DFT results

[HISS] hydrogen interstitial in low-density a-InGaZnO4 with a density of 4.75 g cm⁻³, model 7 (168 atoms/cell) (remark: a learned potential made the glass; the activation energy is too high, to judge by measurements): long-range migration barrier from the lowest-energy site, charge state +1 = 1.70 eV
[HSE06] missing oxygen atom in amorphous In-Ga-Zn oxide with In, Ga and Zn in the atomic ratio 1:1:4, model 5 (156 atoms/cell) (remark: a learned potential made the glass; not checked against measurements; corrected for the glass's own relaxation): long-range migration barrier from the lowest-energy site, charge state +2 = 1.38 eV
[HSE06 (relaxed in HSE06)] an O vacancy in amorphous In-Ga-Zn oxide (In:Ga:Zn = 1:3:2), 168-atom sample no. 6 (remark: a learned potential made the glass; not checked against measurements): long-range migration barrier from the lowest-energy site, charge state +2 = 1.69 eV
[HSE06] interstitial H in amorphous Ga-Zn oxide (Ga:Zn = 5:1), 174-atom sample no. 7 (remark: a learned potential made the glass; the activation energy is too high, to judge by measurements): long-range migration barrier from the lowest-energy site, charge state +1 = 1.20 eV
[HSE06] missing oxygen atom in amorphous In-Ga-Zn oxide with In, Ga and Zn in the atomic ratio 2:1:2, model 3 (161 atoms/cell) (remark: a learned potential made the glass; not checked against measurements): long-range migration barrier from the lowest-energy site, charge state +2 = 1.35 eV
[DD-PBE0] missing oxygen atom in amorphous In-Ga-Zn oxide with In, Ga and Zn in the atomic ratio 4:1:1, model 1 (174 atoms/cell) (remark: a learned potential made the glass; not checked against measurements; the highest saddle's energy is only estimated): long-range migration barrier from the lowest-energy site, charge state +2 = 1.43 eV
[r2SCAN] interstitial H in amorphous In-Ga-Zn oxide (In:Ga:Zn = 2:2:1), mean over samples (remark: a learned potential made the glass; the activation energy is too high, to judge by measurements): long-range migration barrier from the lowest-energy site, charge state +1 = 1.33 eV
[HSE06 (relaxed in HSE06)] a-In-Zn-O (In:Zn = 1:2) containing an H_i defect, model 2 (156 atoms/cell) (remark: a learned potential made the glass; the activation energy is too high, to judge by measurements; corrected for the glass's own relaxation): long-range migration barrier from the lowest-energy site, charge state +1 = 1.47 eV
[r2SCAN] interstitial hydrogen in amorphous indium gallium zinc oxide (In:Ga:Zn = 1:2:1), averaged over samples (remark: a learned potential made the glass; the activation energy is too high, to judge by measurements): long-range migration barrier from the lowest-energy site, charge state +1 = 1.39 eV
[r2SCAN] interstitial hydrogen in amorphous indium gallium zinc oxide (In:Ga:Zn = 1:4:1), model 6 (174 atoms/cell) (remark: a learned potential made the glass; the activation energy is too high, to judge by measurements): long-range migration barrier from the lowest-energy site, charge state +1 = 1.47 eV
[r2SCAN] O vacancy in amorphous In–Ga–O with a cation ratio In:Ga of 1:5, model 7 (180 atoms/cell) (remark: a learned potential made the glass; not checked against measurements): long-range migration barrier from the lowest-energy site, charge state +2 = 1.37 eV
[HISS] an O vacancy in amorphous In-Zn oxide (In:Zn = 1:5), 150-atom sample no. 1 (remark: a learned potential made the glass; not checked against measurements; the highest saddle's energy is only estimated; corrected for the glass's own relaxation): long-range migration barrier from the lowest-energy site, charge state +2 = 1.38 eV
[DD-PBE0] interstitial H in amorphous Ga2O3, 180-atom sample no. 2 (remark: a learned potential made the glass; the activation energy is too high, to judge by measurements): long-range migration barrier from the lowest-energy site, charge state +1 = 1.24 eV
[HSE06 (relaxed in HSE06)] interstitial H in amorphous Ga-Zn oxide (Ga:Zn = 1:1), 162-atom sample no. 1 (remark: a learned potential made the glass; the activation energy is too high, to judge by measurements): long-range migration barrier from the lowest-energy site, charge state +1 = 1.32 eV
[HSE06] interstitial H in amorphous Ga-Zn oxide (Ga:Zn = 1:2), mean over samples (remark: a learned potential made the glass; the activation energy is too high, to judge by measurements): long-range migration barrier from the lowest-energy site, charge state +1 = 1.44 eV
[HSE06] a-In-Zn-O (In:Zn = 2:1) containing an H_i defect, model 3 (168 atoms/cell) (remark: a learned potential made the glass; the activation energy is too high, to judge by measurements; the highest saddle's energy is only estimated): long-range migration barrier from the lowest-energy site, charge state +1 = 1.75 eV
[HSE06] missing oxygen atom in amorphous In-Ga-Zn oxide with In, Ga and Zn in the atomic ratio 2:3:1, model 3 (174 atoms/cell) (remark: a learned potential made the glass; not checked against measurements): long-range migration barrier from the lowest-energy site, charge state +2 = 1.51 eV
[r2SCAN] missing oxygen atom in amorphous In-Ga-Zn oxide with In, Ga and Zn in the atomic ratio 3:1:2, model 3 (168 atoms/cell) (remark: a learned potential made the glass; not checked against measurements; corrected for the glass's own relaxation): long-range migration barrier from the lowest-energy site, charge state +2 = 1.35 eV
[HISS] interstitial hydrogen in amorphous indium gallium zinc oxide (In:Ga:Zn = 10:1:1), model 3 (177 atoms/cell) (remark: a learned potential made the glass; the activation energy is too high, to judge by measurements): long-range migration barrier from the lowest-energy site, charge state +1 = 1.40 eV
[r2SCAN] interstitial hydrogen in amorphous indium gallium zinc oxide (In:Ga:Zn = 5:1:6), model 5 (162 atoms/cell) (remark: a learned potential made the glass; the activation energy is too high, to judge by measurements): long-range migration barrier from the lowest-energy site, charge state +1 = 1.13 eV
[HSE06 (relaxed in HSE06)] missing oxygen atom in amorphous In-Ga-Zn oxide with In, Ga and Zn in the atomic ratio 2:1:1, model 3 (171 atoms/cell) (remark: a learned potential made the glass; not checked against measurements; the highest saddle's energy is only estimated): long-range migration barrier from the lowest-energy site, charge state +2 = 1.32 eV
[HSE06] missing oxygen atom in amorphous In-Ga-Zn oxide with In, Ga and Zn in the atomic ratio 4:2:3, averaged over samples (remark: a learned potential made the glass; not checked against measurements): long-range migration barrier from the lowest-energy site, charge state +2 = 1.46 eV
[DD-PBE0] O vacancy in amorphous In–Zn–O with a cation ratio In:Zn of 5:1, model 4 (174 atoms/cell) (remark: a learned potential made the glass; not checked against measurements; corrected for the glass's own relaxation): long-range migration barrier from the lowest-energy site, charge state +2 = 1.30 eV
[HSE06 (relaxed in HSE06)] interstitial H in amorphous Ga-Zn oxide (Ga:Zn = 2:1), mean over samples (remark: a learned potential made the glass; the activation energy is too high, to judge by measurements): long-range migration barrier from the lowest-energy site, charge state +1 = 1.33 eV